At the GGA-PBEsol level, epsilon-titanium hydride (r2SCAN structure) shows a product ρλ of resistivity and mean free path (constant mean free path, along a) of 15.1 ×10⁻¹⁶ Ω m², a product ρλ of resistivity and mean free path (constant mean free path, along c) of 13.8 ×10⁻¹⁶ Ω m² and a product ρλ of resistivity and mean free path (constant mean free path, from the conductivity's mean over directions) of 14.7 ×10⁻¹⁶ Ω m².
At the rev-vdW-DF2 level, the reaction TiBr2* + H* → TiBr* + HBr* on Si-terminated C49-TiSi2(021) (axes a < c < b) (remark: this method missed its lab check) shows an activation barrier from the separately adsorbed reactants of 1.54 eV.
According to transition-state theory on r2SCAN+rVV10, one NH3 molecule in amorphous hydrogenated silicon with 10 at.% hydrogen content (simulated as H12Si108) (at one cell's bottleneck, in a ring of 10 Si atoms, centred 1.32 Å from the nearest atom of the undisturbed glass, closest contact H to H 1.62 Å) (remark: not checked against measurements; a learned potential made the glass; for the intact gas, which may also react with the glass; a lower path may be missing; uncertain by an order of magnitude or more; a real film may be far more permeable) has a log10 of the permeability in mol/(m s Pa) (that cell's, dilute gas, 200 °C) of -52.3 and a log10 of the permeability in mol/(m s Pa) (that cell's, dilute gas, 400 °C) of -41.5.
At the r²SCAN level, an O atom (bonded to 2 Ga and 1 Zn; 3.02 Å from the defect) at an O vacancy holding two H (charge 0; as two H on metals; the missing O was bonded to 1 In, 1 Ga and 2 Zn; nearest metals Zn at 2.0 Å, Zn at 2.0 Å, Ga at 2.5 Å, In at 2.8 Å and Zn at 3.1 Å) in amorphous indium gallium zinc oxide with an atomic ratio of In:Ga:Zn = 2:1:2 (remark: such values missed their lab check; a learned potential made the glass; includes a lasting rearrangement of the glass) shows a quadrupole coupling C_Q of ¹⁷O of 5.80 MHz and a field-gradient asymmetry η of 0.37.
According to r2SCAN ΔSCF, an In atom (with a share of the trapped electrons; neighbours O at 2.06, 2.08 and 2.15 Å; nearest metal In at 2.77 Å; 2.06 Å from the defect) at an O vacancy holding one H (charge -1; as H on metal; the missing O was bonded to 2 In and 1 Zn; nearest metals In at 2.1 Å, In at 2.1 Å, Zn at 2.2 Å, Zn at 2.7 Å and Zn at 3.6 Å) in amorphous InGaZnO4 of low density (4.75 g/cm³) (remark: not checked against measurements; a learned potential made the glass; metals trap two of the electrons, and in HSE06 such forms are almost never as stable as charge +1; without the cell's charged background, about 0.2 eV higher per unit of positive charge) has a core-level In 3d binding-energy shift (relative to its element's mean in the defect-free film) of -0.08 eV.
At the RPBE on rescaled rev-vdW-DF2 geometries level, Ag in place of one Rh atom 0.2 Å below the Al/Rh-terminated RhAl(110) surface (remark: the same calculation in rev-vdW-DF2 missed its lab check on pure metals) shows a substitution energy (Ag taken from solid Ag, Rh returned to solid Rh) of 1.10 eV and a segregation energy (from the like site 4.3 Å deep, negative if this site is favored) of -1.43 eV.
At the GGA-PBEsol level, N at the Σ3 (112)[1-10] symmetric tilt grain boundary in bcc Mo (one solute atom per 0.73 nm²) (remark: the same calculation in r2SCAN missed its lab check) shows a segregation energy from an interstitial site in bulk Mo (negative if bound) (most stable site) of -1.44 eV.
At the r²SCAN level, Al-substituted SiGe (F-43m, 1.56% Al occupancy on the Ge site, 3.7×10²⁰ cm⁻³) (ordered alloy, periodic array of neutral dopants, at the undoped r2SCAN lattice) (remark: not checked against measurements) shows a mean linear lattice strain if the cell were freed of 0.044 %, a linear lattice strain per dopant density of 1.19 Å³ and a calculated change in the band gap from the dopants' lattice strain alone of 0.002 eV.
According to rev-vdW-DF2//r2SCAN+rVV10, the ligand transfer O* + NbF5 → O-NbF4* + F*, which hands F to a top Mg atom (originally bonded to 5 O) on clean MgO(100) (1.41 nm² cell) (remark: not checked against measurements; a higher saddle may lie on the way; a lower path may exist; the saddle may be that of another motion) has an activation barrier (from the adsorbed state) of 2.51 eV, a transition-state energy (relative to the separated reactants) of -0.17 eV and a reverse barrier of 0.09 eV.
According to rev-vdW-DF2, atomic H adsorbed on Ru(0001) precovered with 1.3 cymene per nm² (1.59 nm² cell, cymene: p-cymene) (remark: this method missed its lab check on clean surfaces; the clean surface's cell may differ in width) has a change in adsorption energy from the clean surface (positive if weaker) of -0.01 eV.
According to harmonic transition-state theory on r2SCAN+rVV10//rev-vdW-DF2, SiBr3CH3* → SiBr3* + CH3* on the Si-terminated (10-11) surface of hexagonal MoSi2 (remark: the same calculation in rev-vdW-DF2 missed its lab check on barriers; the surface itself rearranges) has a log10 of the backward rate constant in s⁻¹ (300 °C, per site at unit coverages) of -8.4.
According to transition-state theory on rev-vdW-DF2//r2SCAN+rVV10, (cyclopentadienyl)trimethoxohafnium adsorbed on a full inhibitor layer of (dimethylamino)trimethylsilane (bound by SiMe3(NMe2) + H* → SiC3H9* + C2H7N; 2.8 per nm²), less one molecule per cell, on amorphous SiO2 with 4.1 OH per nm² (1.45 nm² cell, gas at 10 Pa) (remark: not checked against measurements; one patch of a glass that a learned potential made; the slab has a lower form; with estimated vibrations) has a log10 of the equilibrium fractional coverage by the intact molecule, ignoring reactions (250 °C) of -9.6.
According to RPBE//rev-vdW-DF2, the CH3N(CH3)CCH* fragmentation step giving N(CH3)2* + CHC* on a NiAl(110) slab with an Al/Ni mixed termination (remark: not checked against measurements) has a reaction energy (each species adsorbed separately) of 0.57 eV.
According to optB88-vdW//PBE0-D3(BJ), the gas-phase reaction cyclo[C(CH3)(SiH3)CHCHCHCH] → cyclo[C(CH2)CHCHCHCH] + SiH4 (remark: the same calculation in ωB97M-V missed its lab check on main-group barriers) has an activation enthalpy at 298 K (one step) of 270.1 kJ/mol.
At the DD-r2SCAN level, the complex formed by C substituting for N and a H interstitial (C_N–H_i) in β-silicon nitride (in its lowest form at each charge) (remark: the pair may not be bound; not checked against measurements) shows a relaxation volume (charge -2, Fermi level at the valence band top) of 7.8 Å³, a relaxation volume (charge -2, Fermi level at the conduction band bottom) of 3.3 Å³, a slope of the formation energy with tensile biaxial strain in the (001) plane (charge -2, Fermi level at the valence band top) of -231 meV/%, a slope of the formation energy with tensile strain under uniaxial stress along [100] (charge -2, Fermi level at the valence band top, minimum over orientations) of -145 meV/% and a slope of the formation energy with tensile strain under uniaxial stress along [100] (charge -2, Fermi level at the valence band top, maximum over orientations) of 17 meV/%.
According to HSE06 ΔSCF on r2SCAN+rVV10 geometries, a C atom (bonded to O and 2 C; C-O 1.31 Å, C-C 1.38 to 1.49 Å) of gaseous acetylacetone (enol) (Hacac) (isolated molecule) has a core-level C 1s binding energy (from the vacuum level, calibrated to one measured line) of 293.01 eV and a core-level C 1s binding-energy shift (relative to C bonded to 4 H in gaseous CH4) of 2.17 eV.
According to HSE06 on r2SCAN geometries, the coherent twin interface on the (111) plane in SiC (silicon carbide) (F-43m, #216) (a rotation twin, under 3% compressive strain along the plane's normal, counting the work against that constant stress) (remark: not checked against measurements) has a fault energy of 3.6 mJ/m².
At the LAK on r2SCAN geometries level, a Zn atom (bonded to 4 O; to 5 O without the defect; 2.32 Å from the defect) at an O vacancy holding one H (charge -1; as H on metal; the missing O was bonded to 1 In, 1 Ga and 2 Zn; nearest metals Zn at 1.4 Å, Ga at 1.6 Å, Zn at 2.3 Å, In at 2.4 Å and Ga at 3.4 Å) in amorphous indium gallium zinc oxide with an atomic ratio of In:Ga:Zn = 1:3:2 (remark: such values missed their lab check; a learned potential made the glass; it may ionize in a larger cell; metals trap two of the electrons, and in HSE06 such forms are almost never as stable as charge +1) shows a quadrupole coupling C_Q of ⁶⁷Zn of 28.3 MHz.
According to HISS, V_O near the a-HfO2/a-InGaZn4O7 interface (2.9 Å into the amorphous InGaZn4O7 from interface 2, total charge 0, reaction: the O vacancy + H2 → 2 H on its cations) (remark: one path at one site in one model; not checked against measurements) has an energy of the transition state relative to the neutral site alone and H2 in the gas of 1.15 eV and an energy of the final state relative to the neutral site alone and H2 in the gas of -0.60 eV.
According to RPBE + Boltzmann transport, phi-AgIn2 (remark: the same calculation in r2SCAN missed its lab check) has a phonon-limited resistivity at 673 K (along a) of 34.6 μΩ cm, a phonon-limited resistivity at 673 K (along c) of 41.4 μΩ cm and a phonon-limited resistivity at 673 K (averaged over directions) of 36.6 μΩ cm.
At the r²SCAN level, the fcc Ir(111) / L12 Al3Sc(111) junction (listed from the bottom up, matched at 13:3 surface cells, strained by up to 1.1%, each crystal's close-packed rows turned from the last one's by 16°) (remark: this method missed its lab check; an idealized interface) shows a work of adhesion (between the lower Ir and the upper Al3Sc) of 4.26 J/m².
According to HSE06//r2SCAN+rVV10, restructured pre-fluorinated wurtzite ZnO(10-10) carrying F, following adsorption of 3.0 HF nm⁻² (1.34 nm² cell) (remark: a rebuilt layer, which a real surface needn't reach) has a highest occupied level of the slab's upper half (relative to vacuum) of -8.08 eV and a lowest unoccupied level of the slab's upper half (relative to vacuum) of -4.80 eV.
At the binary-encounter-Bethe (BEB) theory on Hartree-Fock orbitals with an ωB97M-V threshold level, gaseous tBu-amd (name: the neutral radical of the N,N'-di-tert-butylacetamidinato ligand) (remark: not checked against measurements) shows a total electron-impact ionization cross section at 70 eV of 28.4 Å², a total electron-impact ionization cross section at 100 eV of 28.0 Å², a total electron-impact ionization cross section at 200 eV of 22.4 Å², a total electron-impact ionization cross section at 500 eV of 13.2 Å² and a total electron-impact ionization cross section at 1000 eV of 8.03 Å².
According to HSE, LaNiC2 (lanthanum nickel carbide) (Amm2, #38) (r2SCAN structure, axes a < b < c) has a ballistic conductance per area (across the (111) plane) of 0.452 ×10¹⁵ S/m².
According to one-shot HSE06 on r2SCAN+rVV10 orbitals and geometries, a free-standing (001) film of 4 cation layers cut from polar orthorhombic (Pca21) HfO2 (polar axis c, with 1 × (OH⁻ added on the positive face and H⁺ added on the negative face) per 26 Å² cell) (remark: not checked against measurements) has a surface energy (mean of both faces, relative to the crystal and free H2O at 0 K) of 1.26 J/m², an energy relative to the bulk monoclinic (P21/c) phase and free H2O at 0 K of 588.5 meV per cation and an energy of the crystal that it was cut from relative to the bulk monoclinic (P21/c) phase of 71.9 meV per cation.
According to binary-encounter-Bethe (BEB) theory on Hartree-Fock orbitals with an ωB97M-V threshold, gaseous GeMe3(CH2tBu) (name: trimethyl(neopentyl)germane) (remark: not checked against measurements) has a total electron-impact ionization cross section at 70 eV of 25.3 Å², a total electron-impact ionization cross section at 100 eV of 24.5 Å², a total electron-impact ionization cross section at 200 eV of 19.2 Å², a total electron-impact ionization cross section at 500 eV of 11.1 Å² and a total electron-impact ionization cross section at 1000 eV of 6.70 Å².
At the RPBE level, adsorbed Pd cluster of size n = 5 on Cu(111) (lowest form found, unreacted with the surface) (remark: the same calculation in r2SCAN+rVV10 missed its lab check; a larger cell may hold a lower, longer shape) shows an energy to detach one atom as an isolated adatom of 0.47 eV.
At the r²SCAN level, a Ti atom (bonded to 1 O at 1.97 Å and 5 N at 2.08 to 2.18 Å; 4.2 Å from the defect's centre; in the electrode's outer plane) at H on O's site (2.0 Å into the monoclinic ZrO2(010) from the electrode's outer plane) in a stack of TiN(001)/monoclinic ZrO2(010)/TiN(001) capacitor with excess oxygen (5.5 atoms/nm²) (remark: one small model of the interface; includes a wider rearrangement of the stack; atoms move off their sites) shows a Bader charge of Ti (ground state) of 2.03 e.
According to r2SCAN+rVV10, the reaction Si-O + H2O → Si-OH + H-O of one molecule with one Si-O bond in amorphous La2Si2O7 (at one 1.59 Å bond picked as typical, with the attacked Si bonded to 4 O, and the leaving O to 1 Si and 2 La at angles of 95° and 119° to the bond) (remark: this method missed its lab check on reaction energies; a learned potential made the glass; other bonds change too; the search is unsure in glasses with a metal; the attacked bond doesn't fully break) has a free energy of reaction (each gas at 1 bar, 25 °C) of 1.18 eV, a free energy of reaction (each gas at 1 bar, 400 °C) of 1.83 eV and a free energy of reaction (each gas at 1 bar, 900 °C) of 2.67 eV.
According to r2SCAN+rVV10, the reaction HfCl4 → HfCl3* + Cl* at a full inhibitor layer of C6H6 (bound by C6H6 → C6H5* + ½ H2; 2.7 per nm²), less one molecule per cell, on pristine W(110) (1.48 nm² cell) (remark: not checked against measurements) has a reaction energy (from the separated reactants to the adsorbed products) of -2.89 eV.
At the DD-r2SCAN level, C substituting for P (C_P) in cubic indium phosphide (F-43m, #216) (in its lowest form at each charge) shows a relaxation volume (charge -1, Fermi level at the valence band top) of -22.0 Å³, a relaxation volume (charge -1, Fermi level at the conduction band bottom) of -36.1 Å³, a slope of the formation energy with tensile biaxial strain in the (001) plane (charge -1, Fermi level at the valence band top) of 89 meV/% and a slope of the formation energy with tensile strain under uniaxial stress along [110] (charge -1, Fermi level at the valence band top) of 44 meV/%.
According to HSE06 ΔSCF on r2SCAN geometries, F on O's site next to Mg on Hf's site in HfZrO4 (Pc) (polar orthorhombic phase, Hf and Zr in alternate (001) planes, charge -1, on the O site with 2 Hf at 2.04 to 2.13 Å and 1 Zr at 2.17 Å, atom: Hf with 6 O at 2.02 to 2.23 Å and 1 F at 2.25 Å, 2.3 Å from the defect) (remark: such values missed their lab check, which had only other elements; the frozen core may make Hf's shifts 10 to 20% too large) has a core-level Hf 4f binding-energy shift (relative to the perfect crystal) of 0.10 eV.